DFT results

Q: What does transition-state theory on HSE06-D3(BJ)//r2SCAN+rVV10 give for the reaction SiH4(g) → SiH3* + H* (dissociative adsorption) at two bonded surface atoms (bare Si and bare Si) on H/Si(110) surface, H-covered everywhere but the reaction site (A = 1.25 nm² per surface cell) (remark: r2SCAN+rVV10 missed its lab check on barriers)?
A: The log10 k_ads→TS (k in s⁻¹) at 800 °C is 10.3 and the log10 k_ads→TS (k in s⁻¹) at 1000 °C is 10.5.

Task: estimate the r2SCAN+rVV10 with HSE06 band edges result for silicon on the selenium site in cristobalite-like germanium diselenide (I-42d) (remark: a charge may not be stable).
Answer: charge-state transition level (−1/−2) referenced to the VBM 1.47 eV and charge-state transition level (−1/−2) under the CBM 0.91 eV

Task: estimate the ωB97M-V//ωB97X-D3(BJ) result for the gas-phase dissociative ionization e⁻ + GeCl3(NEtMe) → GeCl3 + NEtMe⁺ (rearranged) + 2 e⁻ (remark: not checked against measurements).
Answer: thermochemical threshold E_th(0 K) 8.22 eV

Q: What does HSE06 hybrid DFT give for molybdenum on the hafnium site in monoclinic hafnium oxide (P21/c) (charge 0, spin 1, about C1 symmetry, nucleus: O with 2 Hf at 2.04 to 2.11 Å and 1 Mo at 2.05 Å, 2.05 Å from the atom with the most spin)?
A: The ¹⁷O HFC principal value A_ii (lowest in magnitude) is 2.37 MHz, the ¹⁷O principal hyperfine coupling constant (middle by magnitude) is -5.05 MHz, the largest-magnitude principal value of the ¹⁷O hyperfine tensor is 7.32 MHz and the core correction A_1c to the ¹⁷O Fermi-contact hyperfine coupling is 2.90 MHz.

Q: What does RPBE//rev-vdW-DF2 give for the dissociation of adsorbed Ti(C6H6)2 into adsorbed Ti(C6H6) and C6H6 on the Al-terminated Al3Ti(110) surface (remark: DFT didn't follow the whole path; the reactant is unbound in this method, so this means little)?
A: The activation barrier relative to the adsorbed reactant is 0.72 eV.

Task: estimate the r2SCAN on r2SCAN+rVV10 geometries result for reacted WCl5 (split into Cl3W (on Ru) and 2 × Cl (on Ru)) on bare Ru(0001) (coverage 0.99 per nm²) (remark: other products may be lower).
Answer: work function of the adsorbate-covered surface 5.25 eV

Q: What does rev-vdW-DF2 give for CH3NHCH on Ir(111)?
A: The net Bader charge of the adsorbate is -0.07 e, the Δφ on adsorption at 1.03 nm² per adsorbate is -1.05 eV and the harmonic ν_max of the adsorbate is 3304 cm^-1.

Q: What does HSE06-D3(BJ)//r2SCAN+rVV10 with a ωB97M-V cluster correction give for the etch step (*O)2Si(CH3)2 + HF(g) + HF(g) → (*O)2SiF(CH3) + CH4(g) + HF(g) (HF replacing CH3, with a second HF as the proton's relay) on non-crystalline SiO2 carrying 4.1 Si-CH3 moieties per nm² (cleavage of the 1.85 Å bond of the Si initially coordinated by O at 1.64 and 1.65 Å and C at 1.84 and 1.85 Å, cell area 1.45 nm²) (remark: not checked against measurements; may include the release of crowding strain; one patch of a glass that a learned potential made; one site of one small amorphous model)?
A: The energy of reaction for infinitely separated reactants and products is -1.59 eV and the reaction energy before product desorption (relative to isolated reactants) is -2.09 eV.

Q: What does r2SCAN+rVV10 give for the reaction 1/2 O2(g) → O(surface) on NiAl(110) surface carrying 1.1 adsorbed oxygen atoms per nm², with no adsorbates beforehand (surface area of 0.92 nm² per cell) (remark: this method missed its lab check)?
A: The average reaction energy from zero to this coverage is -3.28 eV.

Task: estimate the harmonic transition-state theory on RPBE//rev-vdW-DF2 result for the dissociation of adsorbed SiI3CH3 to adsorbed CH3 and SiI3 on Si-terminated TiSi(210) (lattice constants b < c < a) (remark: an adsorbate has partly split; only an estimate, as no saddle converged; further bonds break past the saddle).
Answer: 200 °C forward rate constant, log10(k/s⁻¹) -2.2, 300 °C forward rate constant, log10(k/s⁻¹) 0.5, 400 °C forward rate constant, log10(k/s⁻¹) 2.4 and log10 of the reverse rate coefficient in s⁻¹ per surface site at 300 °C, for unit coverages of the reacting species 2.6

Task: estimate the ωB97M-V//r2SCAN+rVV10 result for the reaction NH3(g) → NH2* + H* (dissociative adsorption) at two neighbouring atoms of a step's edge (bare C and bare C) on otherwise hydrogen-covered (0001) face of 4H-SiC with bilayer steps (A = 2.62 nm² per surface cell) (remark: r2SCAN+rVV10 missed its lab check on barriers; a spin crossing wasn't calculated).
Answer: barrier height referenced to the adsorbed state 0.32 eV, apparent barrier referenced to separated reactants -1.20 eV and reverse activation barrier E_a(rev) 1.95 eV

Q: What does HSE06 hybrid DFT give for nickel on the gallium site in beta-gallium oxide (C2/m) (charge 0, spin 1/2, on the Ga site with 6 O at a mean 2.00 Å, about C1 symmetry, nucleus: O with 2 Ga at 1.85 to 1.96 Å and 1 Ni at 1.91 Å, 1.91 Å from the atom with the most spin)?
A: The ¹⁷O HFC principal value A_ii (lowest in magnitude) is -12.4 MHz, the ¹⁷O principal hyperfine coupling constant (middle by magnitude) is -16.7 MHz, the largest-magnitude principal value of the ¹⁷O hyperfine tensor is -17.0 MHz and the core correction A_1c to the ¹⁷O Fermi-contact hyperfine coupling is -2.41 MHz.

Q: What does PBEsol on r2SCAN+rVV10 geometries give for anatase-phase TiO2 with 1 La substituted for Ti and 1 H inserted interstitially in a cell of 16 formula units (minimum-energy configuration among those sampled, fully optimized, Pm symmetry, axes as in undistorted anatase, ordered a ≤ b) (remark: this method missed its lab check)?
A: The a-axis high-frequency permittivity ε_∞ is 6.42, the relative permittivity at optical frequencies for E ∥ b is 6.32 and the optical dielectric constant along the c axis is 5.85.

Q: What does ωB97X-D3(BJ) give for gaseous Hf(SiHCl2)F3?
A: The dipole moment is 1.76 D.

Q: What does B2GP-PLYP-D3(BJ)//ωB97X-D3(BJ) give for the gas-phase dissociative ionization e⁻ + GeMe3(SMe) → GeMe2(SMe) + CH3⁺ + 2 e⁻ (remark: not checked against measurements)?
A: The thermochemical threshold E_th(0 K) is 13.05 eV.

Task: estimate the DFT (PBEsol) result for ZrO2 in the polar orthorhombic Pca2_1 structure with Mo replacing 12.5% of the cations and 6.25% of the cation sites left empty for charge compensation (fully relaxed, one Zr26Mo4O64 special quasirandom structure (SQS), single-domain, x_1 along the long axis and x_3 along P, with P referenced to fluorite) (remark: not checked against measurements; uncertain, as one strain is very soft).
Answer: d31 -9.8 pm/V, d32 -4.4 pm/V, d15 -10.0 pm/V and d24 14.9 pm/V

Q: What does PBEsol ΔSCF on r2SCAN+rVV10 geometries give for a C atom (bonded to 3 C and Ru; C-C 1.43 to 1.49 Å, C-Ru 2.21 Å) of intact adsorbed Ru(EtCp)2 on bare Rh(111) slab (at a coverage of 1.01/nm²) (remark: its lab check passed, but had no case like this; partly dissociated, with a bond stretched by over 18%)?
A: The C 1s BE (vs. E_F, one-point calibration to experiment) is 284.77 eV.

Task: estimate the r2SCAN on HSE06 geometries result for a complex of interstitial hydrogen and a single vacancy in cubic diamond (carbon) (charge -1, spin 1, about C3v symmetry, nucleus: C with 3 C at 1.49 to 1.50 Å, with the most spin, mean of 3 alike) (remark: in a test radical the isotropic part was over 25% off the all-electron value).
Answer: isotropic ¹³C hyperfine coupling constant 127 MHz and b(¹³C) (where A∥ = a + 2b) 28.5 MHz

Q: What does PBEsol on r2SCAN geometries give for gold in place of an tantalum atom in amorphous Ta50N32O18 (unweighted average over sites) (remark: not checked against measurements; a learned potential made the glass; only 2 sites gave a value; sites were chosen for an easy hop of the host's atom)?
A: The barrier to jump into a neighbouring Ta vacancy is 2.24 eV.

Q: What does r2SCAN meta-GGA give for scandium on the zirconium site in monoclinic zirconia (remark: this charge state isn't settled)?
A: The scandium Bader net charge at a total defect charge of +2 is 2.10 e, the scandium Bader net charge at a total defect charge of +1 is 2.12 e and the scandium Bader net charge at a total defect charge of -1 is 2.12 e.

Q: What does r2SCAN meta-GGA give for an ordered alloy with Ti substituting for 1 of 16 Ge atoms in germanium (Fd-3m) (F-43m Ge15Ti cell, zero net charge, [111] tensile loading, transverse and shear stresses relaxed)?
A: The d(Ge–Ge) (most elongated Ge–Ge bond, tensile strain ε = 0%) is 2.480 Å, the d(Ge–Ge) (most elongated Ge–Ge bond, tensile strain ε = 1%) is 2.496 Å, the d(Ge–Ge) (most elongated Ge–Ge bond, tensile strain ε = 2.5%) is 2.523 Å, the d(Ge–Ge) (most elongated Ge–Ge bond, tensile strain ε = 5%) is 2.570 Å, the d(Ge–Ge) (most elongated Ge–Ge bond, tensile strain ε = 7.5%) is 2.623 Å and the d(Ge–Ge) (most elongated Ge–Ge bond, tensile strain ε = 10%) is 2.683 Å.

Q: What does detailed balance with unit sticking on rev-vdW-DF2 give for surface-bound SiF2 on silicon-terminated tetragonal WSi2(112) (remark: this method missed its lab check on binding energies)?
A: The log10 of the desorption rate constant in s⁻¹ at 200 °C is -1.7, the log10 of the desorption rate constant in s⁻¹ at 300 °C is 1.5 and the log10 of the desorption rate constant in s⁻¹ at 400 °C is 3.8.

Q: What does HSE06 hybrid DFT give for palladium on the gallium site in gallium nitride (lowest formation energy configuration for each q) (remark: a doubtful electronic state; not checked against measurements)?
A: The (0/-1) charge transition level above the VBM at -1.5% hydrostatic volume change is 2.095 eV, the (0/-1) charge transition level above the VBM at +1.5% hydrostatic volume change is 2.046 eV, the Fermi level above E_V at which the stable charge state changes between 0 and -1, with +2% biaxial strain in the (001) plane is 1.873 eV, the CTL (0/-1) from the valence band edge at -1% strain, [100] uniaxial loading, most favourable orientation is 2.007 eV and the CTL (0/-1) from the valence band edge at +1% strain, [100] uniaxial loading, most favourable orientation is 1.988 eV.

Q: What does optB88-vdW//r2SCAN+rVV10 give for tricarbonyl(2,3-dimethylbutadiene)ruthenium adsorbed on a full inhibitor layer of butanal (bound by butanal → C4H8O*; 0.9 per nm²) on amorphous Si3N4 with surface densities of 4.3 NH2 and 4.3 NH per nm² (A = 1.16 nm² per cell) (remark: not checked against measurements; one patch of a glass that a learned potential made; the slab has a lower form)?
A: The ΔE_ads for the molecularly adsorbed state (negative = stable) is -0.98 eV.